In3GaAs4 (space group P-4m2), Zn substituting for In (site 3 of 3), 1 in 12 by DFT-LDA (remark: doubtful: it includes the strain energy of another functional's geometry) -> substitution energy 0.53 eV
lacroixite (NaAlPO4F), Si_P defect, sublattice concentration 1/4 by DFT (PBEsol) -> net spin moment of the cell 1 μB, largest spin moment on one atom 0.208 μB
Bi1 Pd2 Te3 (space group P-3m1, no. 164), Mo_Bi defect, sublattice concentration 1/6 by r2SCAN+rVV10 -> density of states within about 0.4 eV of the Fermi level 0.521 states/eV per atom
Mo8 Ta2 W1 (space group C2/m, no. 12), (001) slab, 6.8 Å thick by HSE06 hybrid DFT (remark: doubtful: it includes the strain energy of another functional's geometry) -> surface energy 3.65 J/m²
Bi1 Ni1 Sn6 (space group C2/m, no. 12), (110) slab, 10.3 Å thick by DFT (PBEsol) -> density of states within about 0.2 eV of the Fermi level 0.499 states/eV per atom
Fe1 Hg1 O1 (space group C2/m, no. 12) by DFT (PBEsol) -> volume 15.8 Å³ per atom
C2 Si1 Zr1 (space group P3m1, no. 156), neutral Li_i defect, 36-atom supercell, referenced to the pure elements by r2SCAN-L (remark: doubtful: it includes the strain energy of another functional's geometry) -> formation energy 0.66 eV
B2 NiAl (space group Pm-3m), Si substituting for Ni, 1 in 16 by OFR2 -> density of states within about 0.4 eV of the Fermi level 0.374 states/eV per atom
MgSn7O8 (space group I4mm), Bi substituting for Sn (site 4 of 7), 1 in 14 by TM (remark: doubtful: it includes the strain energy of another functional's geometry) -> substitution energy 0.99 eV
Ti3PdAl2, (100) film, about 10 Å thick ({110} on the underlying tetragonal axes) by HSE06 hybrid DFT -> density of states within about 0.2 eV of the Fermi level 0.802 states/eV per atom
N5 Nb3 Ti2 (space group C2/m, no. 12), (010) slab, 8.6 Å thick by HSEsol -> density of states within about 0.2 eV of the Fermi level 0.279 states/eV per atom
Cl3 K1 Mn1 (space group I4/mcm, no. 140), Br_Cl defect (2-fold site), sublattice concentration 1/24 by r2SCAN meta-GGA -> substitution energy 0.45 eV
Sc3 Se2 Si1 (space group C2/c, no. 15), (010) slab, 11.4 Å thick by r2SCAN meta-GGA -> density of states within about 0.2 eV of the Fermi level 0.541 states/eV per atom
Bi1 O8 Sb1 Sc2 (space group Cmmm, no. 65), (010) slab, 3.5 Å thick by r2SCAN+D3(BJ)-ATM -> calculated smallest direct gap 1.535 eV
tetragonal perovskite SrRuO3 (space group I4/mcm, no. 140), Ge_O defect (6-fold site), sublattice concentration 1/24 by DFT (PBEsol) -> substitution energy 6.29 eV
As4 Cd2 Ge1 (space group Pnma, no. 62), Pd_Cd defect, sublattice concentration 1/8 by HSE06 hybrid DFT -> substitution energy 0.24 eV
Si1 Ta1 Zr1 (space group I4/mmm, no. 139), (001) slab, 21.9 Å thick by HSE06 hybrid DFT -> calculated band gap 0.00 eV
Ca1 P1 Pt1 (space group P-6m2, no. 187), (11-20) slab, 4.0 Å thick by DFT (PBEsol) -> density of states within about 0.2 eV of the Fermi level 0.784 states/eV per atom
Na2 Pt1 Te2 (space group Cmc2_1, no. 36), As_Te defect (5-fold site), sublattice concentration 1/12 by r2SCAN+rVV10 (remark: doubtful: it includes the strain energy of another functional's geometry) -> substitution energy 1.11 eV
Mo2 Re2 S5 Se2 Te1 (space group Pm, no. 6) by vdW-DF2 (remark: doubtful: it includes the strain energy of another functional's geometry) -> energy of mixing from Mo2Re2S5Te3 and Mo2Re2S5Se3 in the Pm structure 11.07 meV/atom
Hf2MoRu (space group P4/mmm), (110) surface, 11.4 Å film by DFT-LDA -> work function 4.50 eV
CrFe2Rh (space group I4/mmm) by DFT (PBEsol) (remark: doubtful) -> bulk modulus 128 GPa
Ir5 Pt1 Sc6 (space group Cmmm, no. 65), neutral Sc_Ir defect (site 1 of 3), 36-atom supercell by r2SCAN meta-GGA -> density of states within about 0.4 eV of the Fermi level 0.430 states/eV per atom
Cu13 Pd2 (space group P-1, no. 2), neutral V_Cu defect (site 4 of 7), 30-atom supercell by DFT (PBEsol) -> density of states within about 0.4 eV of the Fermi level 0.323 states/eV per atom
Co3 Ni2 Pd1 (space group P3m1, no. 156), (11-20) slab, 7.6 Å thick by EAM (force field) -> surface energy 1.97 J/m²
Ge2 Hf3 Si1 Ti3 (space group P31m, no. 157), neutral V_Ti defect, 27-atom supercell, referenced to the pure elements by DFT (PBEsol) -> formation energy 3.24 eV
As2 Ba1 Ge1 O8 (space group C2/m, no. 12), neutral V_As defect, 36-atom supercell, referenced to the pure elements by MACE-MPA-0 (machine-learned potential) -> formation energy 8.42 eV
O8 Sr1 Ti4 (space group R-3m, no. 166), Y_Sr defect, sublattice concentration 1/4 by OFR2 -> density of states within about 0.4 eV of the Fermi level 0.543 states/eV per atom
VCo3Si5 (space group I-4m2), Pd substituting for Co (next to 8 Si), 1 in 12 by r2SCAN+rVV10 -> substitution energy 0.17 eV
F8 O1 W2 (space group C2/m, no. 12), Ta_W defect, sublattice concentration 1/6 by PET-OMAD-S (machine-learned potential) (remark: doubtful: it includes the strain energy of another functional's geometry) -> substitution energy -3.62 eV
Ni1 Pt2 Y3 (space group P4/mmm, no. 123) by SevenNet-0 (machine-learned potential) -> elastic constant C44 22.11 GPa, Poisson's ratio (Hill average) 0.388
Au1 Ru2 Sc3 (space group P4/mmm, no. 123) by r2SCAN meta-GGA -> lattice constant a 3.267 Å, lattice constant c 9.672 Å